Simulation summary

- InAsSSe3 [P1, #1]: AM05 formation energy -0.17 eV/atom
- CuIn [P63/mmc, #194], uniaxially strained by +1.5% along [1-100]: r2SCAN meta-GGA lowest optical phonon at the zone centre (negative if imaginary) 102.0 cm⁻¹